First-principles data

With hybrid DFT (HSE06), we obtain for KLaVWO6 in R-3 a magnetic moment per atom of 0.00 μB/atom.
Calculations on Mg3VO4 in Pm-3m with hybrid DFT (HSE06) yield a magnetic moment per atom of 0.00 μB/atom.
Calculations on Au2PtO5 in P2/m with DFT (r2SCAN) (remark: the magnetic order is undecided) yield a magnetic moment per atom of 0.07 μB/atom.
With DFT (r2SCAN), we obtain for cubic Na3PSe4 in I-43m a magnetic moment per atom of 0.00 μB/atom.